Task: estimate the rev-vdW-DF2//r2SCAN+rVV10 result for the reaction HfCp(OMe)3 → Hf(C5H5)(OMe)2* + OMe* (HfCp(OMe)3 = (cyclopentadienyl)trimethoxohafnium) at a full inhibitor layer of bis(dimethylamino)dimethylsilane (bound by SiMe2(NMe2)2 → SiC4H12N* + C2H6N*; 1.3 per nm²) on bare W(110) (1.48 nm² cell) (remark: not checked against measurements; the inhibitors move aside, over an unknown barrier).
Answer: reaction energy (from the separated reactants to the adsorbed products) 1.26 eV

Task: estimate the optB88-vdW//rev-vdW-DF2 result for AlH(CH3)2Cl(a) → AlH(CH3)Cl(a) + CH3(a) at the Al-terminated RuAl(100) surface (remark: this method puts whole depositions too far uphill).
Answer: reaction energy (each species adsorbed separately) -0.12 eV

Task: estimate the rev-vdW-DF2 on r2SCAN+rVV10 geometries result for the reaction Si-O + NH3 → Si-NH2 + H-O of one molecule with one Si-O bond in low-k organosilicate glass (SiCOH) with a 1:1 CH3:Si ratio (Si22C22O33H66 supercell) (representative scissile bond of 1.63 Å, attacked Si center bearing 3 O and 1 C, departing O 2-fold coordinated by Si with a bond angle of 148°) (remark: the same calculation in r2SCAN+rVV10 missed its lab check on reaction energies; the glass is a bond-switching model).
Answer: reaction energy (from the free gas and the empty glass, negative if favourable) 0.58 eV

Task: estimate the RPBE//r2SCAN+rVV10 result for the etch step (*Si)GeCl3 + Cl2(g) → *SiCl + GeCl4(g) (Cl2 breaking the last Ge-Si back bond; once the site has reacted with 2 Cl2) on Si0.5Ge0.5(100)-(2×1), with one Cl on each dimer atom (at a site where one Ge atom starts bonded to Cl at 2.17, Cl at 2.17, Cl at 2.17, Si at 2.52 Å, 1.22 nm² cell) (remark: not checked against measurements; includes the strain of a crowded layer; one random arrangement of the alloy).
Answer: reaction energy (from the separated reactants to the separated products) -4.44 eV

Task: estimate the rev-vdW-DF2//r2SCAN+rVV10 result for the reaction O-H* + O-SiH2(NHtBu)* → (O)2SiH2* + tBuNH2 (later ligand exchange; following O-H* + SiH2(NHtBu)2 → O-SiH2(NHtBu)* + tBuNH2; the grafted Si is bonded to one O of the surface) on non-crystalline SiO2 with 4.1 surface OH per nm² (slab model with a 1.45 nm² lateral cell) (remark: not checked against measurements; one patch of a glass that a learned potential made).
Answer: reaction energy (to the separated products, at the best site found) 0.29 eV

Q: What does optB88-vdW//rev-vdW-DF2 give for the surface reaction SiC(a) → C(a) + Si(a) on the Ir(111) facet (remark: not checked against measurements)?
A: The reaction energy (each species adsorbed separately) is -0.56 eV.

Task: estimate the optB88-vdW//r2SCAN+rVV10 result for the reaction O-H* + RuCp2 → O-Ru(C5H5)* + CpH (RuCp2 = bis(cyclopentadienyl)ruthenium) on amorphous Ta2O5 with 4.7 OH per nm² (1.27 nm² cell) (remark: not checked against measurements; one patch of a glass that a learned potential made; the slab has a lower form).
Answer: reaction energy (from the separated reactants to the adsorbed products) -0.44 eV, reaction energy (from the separated reactants to the separated products) 1.03 eV and desorption energy of the gaseous product 1.48 eV

Task: estimate the r2SCAN+rVV10 result for the reaction Cl* + H* → HCl(g) (recombinative desorption) at neighbouring atoms of two dimers in one row (Si-Cl and Si-H) on otherwise H-saturated Si(001)(2×1) (slab model with a 2.36 nm² lateral cell) (remark: not checked against measurements).
Answer: reaction energy (to the separated products) 3.16 eV

Q: What does rev-vdW-DF2 give for the elementary step SiF3CH3* + * → SiF2CH3* + F* on Ru(0001) (remark: not checked against measurements)?
A: The reaction energy (each species adsorbed separately) is 0.25 eV.

Q: What does HSE06-D3(BJ)//r2SCAN+rVV10 give for the reaction NH2* + Si(OH)(OtBu)3 → C12H27O4Si* + NH3 (Si(OH)(OtBu)3 = tris(tert-butoxy)(hydroxy)silane) on amorphous Si3N4 with 4.3 NH2 and 4.3 NH per nm² (1.16 nm² cell) (remark: not checked against measurements; its edge-sharing tetrahedra may be unusually reactive; one patch of a glass that a learned potential made; the gaseous product is hardly bound there; the slab has a lower form)?
A: The reaction energy (from the separated reactants to the adsorbed products) is -1.65 eV.

Q: What does r2SCAN+rVV10//rev-vdW-DF2 give for the elementary step Ni(cyclo[C(CHCH3)CHCHCHCH])(ads) → Ni(ads) + cyclo[C(CHCH3)CHCHCHCH](ads) on the Ni(111) surface (remark: this method puts whole depositions too far uphill)?
A: The reaction energy (each species adsorbed separately) is 0.03 eV.

Task: estimate the optB88-vdW//rev-vdW-DF2 result for SiFI2(ads) → SiFI(ads) + I(ads) on Ni-terminated δ-Ni2Si(100) (axes b < a < c) (remark: not checked against measurements; an adsorbate has partly split).
Answer: reaction energy (each species adsorbed separately) -0.57 eV

Q: What does rev-vdW-DF2 give for the formation of HF* and Si* from SiF* and H* on the Si-terminated IrSi (011) facet (axis convention b < a < c) (remark: not checked against measurements)?
A: The reaction energy (each species adsorbed separately) is 1.47 eV.

Q: What does optB88-vdW//rev-vdW-DF2 give for the elementary step Si2Cl6* → SiCl2SiCl3* + Cl* at the Co/Si-terminated (100) surface of CoSi (remark: not checked against measurements; an adsorbate has partly split)?
A: The reaction energy (each species adsorbed separately) is -0.71 eV.

Task: estimate the ωB97M-V//r2SCAN+rVV10 result for the ligand transfer F* + AlCl(CH3)2 → Cl* + AlF(CH3)2, which hands Cl to a top Hf atom (originally bonded to 6 F) on amorphous HfF4 (1.39 nm² cell) (remark: not checked against measurements; one site of one small amorphous model).
Answer: reaction energy (from the separated reactants to the separated products) -0.04 eV, reaction energy (from the separated reactants to the adsorbed products, before desorption) -1.53 eV and desorption energy of the gaseous product 1.49 eV

Task: estimate the r2SCAN+rVV10//rev-vdW-DF2 result for the reaction Ta(NH2)F4* → Ta(NH2)F3* + F* on N-terminated ε-TaN(10-11) (remark: this method puts whole depositions too far uphill).
Answer: reaction energy (each species adsorbed separately) -1.02 eV

Task: estimate the r2SCAN+rVV10 result for the reaction MoO2Cl2 → MoO2Cl* + Cl* at a full inhibitor layer of HCOOH (bound by HCOOH → CHO2* + ½ H2; 5.6 per nm²) on bare TiN(100) (1.78 nm² cell) (remark: not checked against measurements; other bonds change too; the inhibitors move aside, over an unknown barrier).
Answer: reaction energy (from the separated reactants to the adsorbed products) -0.04 eV

Task: estimate the optB88-vdW//rev-vdW-DF2 result for the conversion of surface-bound N2H4 to surface-bound NH2NH and one H adatom on Rh(111) with acac preadsorbed at an areal density of 1.3 nm⁻² (1.57 nm² cell, acac: acetylacetonate) (remark: not checked against measurements).
Answer: reaction energy (each species adsorbed separately) -0.16 eV

Q: What does rev-vdW-DF2//r2SCAN+rVV10 give for the reaction O-H* + MoO2Cl2 → O-MoO2Cl* + HCl at a full inhibitor layer of acetylacetone (enol) (bound by Hacac + OH* → C5H7O2* + H2O; 3.0 per nm²), less one molecule per cell, on hydroxylated monoclinic ZrO2(-111), with 4.5 bridging OH per nm² (1.33 nm² cell) (remark: not checked against measurements; the reference layer relaxed to a lower form)?
A: The reaction energy (from the separated reactants to the separated products) is -0.91 eV.

Q: What does rev-vdW-DF2 on r2SCAN+rVV10 geometries give for the reaction Si-O + NH3 → Si-NH2 + H-O of one molecule with one Si-O bond in Si32P4O74 model of phosphosilicate glass with one phosphorus atom per eight silicon atoms (at one 1.63 Å bond picked for a low transition state and for a low product, with the attacked Si bonded to 4 O, and the leaving O to 1 P and 1 Si at an angle of 155° to the bond) (remark: the same calculation in r2SCAN+rVV10 missed its lab check on reaction energies; the glass is a bond-switching model)?
A: The reaction energy (from the free gas and the empty glass, negative if favourable) is -0.30 eV.

Q: What does optB88-vdW//r2SCAN+rVV10 give for the reaction SiMe3Cl → SiC3H9* + Cl* (SiMe3Cl = chlorotrimethylsilane) on bare molybdenum(110) (1.12 nm² of surface per supercell) (remark: not checked against measurements)?
A: The reaction energy (from the separated reactants to the adsorbed products, with the surface annealed) is -2.25 eV.

Task: estimate the RPBE//rev-vdW-DF2 result for Al(CH3O)I2(a) → AlI2(a) + CH3O(a) at the Al-terminated Al3Ta(110) surface (remark: this method puts whole depositions too far uphill).
Answer: reaction energy (each species adsorbed separately) 0.62 eV

Q: What does r2SCAN+rVV10//rev-vdW-DF2 give for the reaction SiClN(CH3)2* → SiN(CH3)2* + Cl* on Si-terminated tetragonal WSi2(112) (remark: not checked against measurements)?
A: The reaction energy (each species adsorbed separately) is -0.09 eV.

Q: What does HSE06-D3(BJ)//r2SCAN+rVV10 give for the reaction [C4H9O3P]H* + Hf(NEtMe)4 → [C4H9O3P]Hf(NEtMe)3* + HNEtMe (Hf(NEtMe)4 = tetrakis(ethylmethylamido)hafnium) at a full inhibitor layer of butylphosphonic acid (bound by BuPO3H2 + OH* → PC4H10O3* + H2O; 3.3 per nm²), less one molecule per cell, on amorphous HfO2 with 6.7 OH per nm² (1.19 nm² cell) (remark: not checked against measurements; one patch of a glass that a learned potential made; other bonds change too)?
A: The reaction energy (from the separated reactants to the adsorbed products) is -1.14 eV.

Q: What does RPBE//r2SCAN+rVV10 give for the reaction C4H10O3P* → C4H9* + HO3P* at a full inhibitor layer of butylphosphonic acid (bound by BuPO3H2 → PC4H10O3* + ½ H2; 5.4 per nm²) on bare copper(111) (1.48 nm² of surface per supercell) (remark: r2SCAN+rVV10 missed its lab check on layers' densities and losses; other bonds change too; the products may lie far above their lowest places)?
A: The reaction energy (to the adsorbed products) is 2.57 eV.

Task: estimate the r2SCAN+rVV10//rev-vdW-DF2 result for CH3CCHCCH(a) → CH3CCH(a) + CHC(a) at the Si-terminated NiSi2(111) surface (remark: not checked against measurements).
Answer: reaction energy (each species adsorbed separately) 1.43 eV

Task: estimate the rev-vdW-DF2 on r2SCAN+rVV10 geometries result for the reaction Si-CH3 + NH3 → Si-NH2 + CH4 of one molecule with one Si-CH3 bond in organosilicate glass (SiCOH) with one methyl group to three Si (modelled as Si30C10O55H30) (at one 1.83 Å bond picked for a low product, with the attacked Si bonded to 3 O and 1 C, and the leaving C to 3 H and 1 Si at angles of 109°, 112° and 113° to the bond) (remark: the same calculation in r2SCAN+rVV10 missed its lab check on reaction energies; the glass is a bond-switching model).
Answer: reaction energy (from the free gas and the empty glass, with the by-product removed to the gas, negative if favourable) -0.80 eV

Task: estimate the r2SCAN+rVV10//rev-vdW-DF2 result for the TaBr5* + SiI3* → TaBr4* + SiBrI3* step on the (10-12) surface of TaSi2 with Si termination (remark: this method puts whole depositions too far uphill).
Answer: reaction energy (each species adsorbed separately) 0.61 eV

Task: estimate the rev-vdW-DF2//r2SCAN+rVV10 result for the reaction O-H* + Hf(NMe2)4 → O-Hf(NMe2)3* + HNMe2 (Hf(NMe2)4 = tetrakis(dimethylamido)hafnium) at a full inhibitor layer of (dimethylamino)trimethylsilane (bound by SiMe3(NMe2) + H* → SiC3H9* + C2H7N; 2.7 per nm²) on amorphous WO3 with 4.1 OH per nm² (a model of tungsten's native oxide) (1.46 nm² cell) (remark: not checked against measurements; a surface atom is drawn up, over an unknown barrier; one patch of a glass that a learned potential made).
Answer: reaction energy (from the separated reactants to the adsorbed products) 0.78 eV and reaction energy (from the separated reactants to the separated products) 1.56 eV

Task: estimate the r2SCAN on r2SCAN+rVV10 geometries result for the reaction Ta-N + HF → Ta-F + H-N of one molecule with one Ta-N bond in amorphous phase of Ta3N5 (attack on the Ta of an TaN6 unit at one 2.08 Å bond chosen for a low saddle point, leaving N shared by 3 Ta at 90° and 100° to that bond) (remark: the same calculation in r2SCAN+rVV10 missed its lab check on reaction energies; a learned potential made the glass; the search is unsure in glasses with a metal; the molecule falls apart with no barrier; the attacked bond doesn't fully break).
Answer: reaction energy (from the free gas and the empty glass, negative if favourable) -1.11 eV

Task: estimate the optB88-vdW//rev-vdW-DF2 result for the reaction SiCl2* → SiCl* + Cl* on Si-terminated C54-TiSi2(111) (remark: not checked against measurements).
Answer: reaction energy (each species adsorbed separately) 0.22 eV

Task: estimate the RPBE//rev-vdW-DF2 result for the SiH3SiH2* → SiH3* + SiH2* step on Si-terminated RhSi(011), MnP prototype, with b < a < c (remark: not checked against measurements; an adsorbate has partly split).
Answer: reaction energy (each species adsorbed separately) -0.39 eV